DFT results

r2SCAN shifted to the HSE06 gap + spin-orbit coupling run on Fr4CdBi2 [R-3m] finished: computed onset above band gap = 0.63 eV, onset of direct absorption at 10 per μm = 1.60 eV, direct absorption at 589 nm = 22 per μm, efficiency of an ideal solar cell 0.5 μm thick by direct absorption = 6.9 %
r²SCAN run on PdY6Zn5 [#71] finished: permittivity at 633 nm (ε1) = -0.14, permittivity at 633 nm (ε2) = 14
r²SCAN run on Ca2N8Si5 [#4] finished: electron density of states mass = 0.85 m_e, effective density of conduction states at 300 K = 2e+19 per cm³, distance to the next conduction band = 0.22 eV, hole mass = 2.8 m_e, hole density of states mass = 5.0 m_e, effective density of valence states at 300 K = 2.8e+20 per cm³
r²SCAN run on Cs3Ba(PO4)2 [C2/m] finished: electron density of states mass = 1.6 m_e, effective density of conduction states at 300 K = 5.2e+19 per cm³, hole mass = 6.6 m_e, hole density of states mass = 7.6 m_e, effective density of valence states at 300 K = 5.3e+20 per cm³, distance to the next valence band of its spin = 0.08 eV
r²SCAN run on AlHfIrRh [#119] finished: formation energy = -1.09 eV/atom
r2SCAN+rVV10 run on ordered CdSe0.75S0.25 [#31] finished: bulk modulus = 56 GPa
r²SCAN run on PtTiZr [#74] finished: sizes of spin moments (with spin-orbit coupling, Zr) = 0.18 μB, sizes of spin moments (with spin-orbit coupling, Ti) = 0.17 μB
r²SCAN run on CrMn2Nb3 [#123] finished: plasma frequency = 5.20 eV, rms Fermi velocity = 6.14 ×10⁵ m/s, resistivity times mean free path = 11.7 ×10⁻¹⁶ Ω m², lowest plasma frequency = 4.91 eV, highest plasma frequency = 5.34 eV, resistivity times mean free path along best axis = 11.3 ×10⁻¹⁶ Ω m²
r²SCAN run on CeMg2P2 [#164] finished: colour CIELAB (L*) = 54, colour CIELAB (a*) = 0.00, colour CIELAB (b*) = -15, colour CIELAB (C*) = 15
r²SCAN run on AgCa2Cu [#11] finished: shear modulus = 17.5 GPa, Young's modulus = 45.7 GPa, Poisson ratio = 0.31, density = 4.13 g/cm³, hydrostatic bulk modulus = 39.0 GPa, universal anisotropy index = 0.45
r²SCAN run on ordered Cs0.75Li0.25Sn [#63] finished: field gradient Vzz (Li) = -0.147 ×10²¹ V/m², field gradient's asymmetry (Li) = 0.03, quadrupole coupling size (Li) = 0.142 MHz, highest NQR line (Li) = 0.071 MHz
r²SCAN run on Cu2ScZn10 [#69] finished: mean Bader basin volume (Sc) = 12.3 Å³, mean Bader basin volume (Cu) = 13.2 Å³, mean Bader basin volume (Zn) = 14.6 Å³
r²SCAN run on IrSi2Zr2 [#12], 193Ir Mössbauer spectrum finished: isomer shift against Ir metal (Ir) = 0.22 mm/s
r²SCAN run on CaCu4Sn2 [#140] finished: nearest neighbours (Cu–Cu) = 2.52 Å, nearest neighbours (Cu–Sn) = 2.61 Å, nearest neighbours (Ca–Cu) = 3.19 Å
HSE run on ClNiS [#59] finished: sizes of the largest moments within atomic spheres (Ni) = 0.83 μB
r2SCAN+rVV10 shifted to the HSE06 gap run on BrClO2Pu2 [#99] finished: computed onset above band gap = 0.04 eV, onset of direct absorption at 10 per μm = 2.94 eV, direct absorption at 589 nm = 0.00 per μm, efficiency of an ideal solar cell 0.5 μm thick by direct absorption = 9.0 %
HSE run on CuCo2Cl6 [C2/c] finished: computed band gap = 2.38 eV
r2SCAN+rVV10 run on RhTi2Se6 [C2/m] finished: nearest neighbours (Ti–Se) = 2.45 Å, nearest neighbours (Rh–Se) = 2.51 Å
r²SCAN run on KNaThF6 [P-3] finished: bulk over shear modulus = 2.31, longitudinal sound speed = 3.78 km/s, transverse sound speed = 1.98 km/s, mean sound speed = 2.22 km/s, Debye temperature = 268 K, minimum lattice thermal conductivity = 0.71 W/(m K)
r²SCAN run on CuHfZn11 [#12] finished: volume = 14.2 Å³/atom
r2SCAN+rVV10 run on GeLa4PS2 [#10] finished: shear modulus = 44.2 GPa, Young's modulus = 111 GPa, Poisson ratio = 0.25, density = 5.49 g/cm³, hydrostatic bulk modulus = 74.8 GPa, universal anisotropy index = 1.0
r²SCAN run on AsSc4Te3 [#139] finished: unscreened plasma energy of free electrons = 3.93 eV, least unscreened plasma energy over polarisations = 1.96 eV, lowest plasmon = 16.67 eV, sunlight absorbed by an opaque piece = 58 %, daylight through a 10 nm film = 58 %, width of hyperbolic range = 0.08 eV
r²SCAN run on CuGa2Y2 [#12] finished: states at the Fermi level per eV per atom of its element (Y 4d) = 0.62, states at the Fermi level per eV per atom of its element (Cu 3d) = 0.10, states at the Fermi level per eV per atom of its element (Ga 4s) = 0.014, states at the Fermi level per eV per atom of its element (Ga 4p) = 0.35
r²SCAN run on Fe2SbTe3 [#6] finished: formation energy = -0.03 eV/atom